RhCl3/Rh(211) adsorption system / rev-vdW-DF2 (remark: some starts fell apart, so it may be short-lived) / minimum Rh-Rh bond length between adsorbate and surface 2.60 angstrom / d(Cl_ads–Rh_surf), shortest 2.40 angstrom / max. Rh-Cl bond length (adsorbate) 2.50 angstrom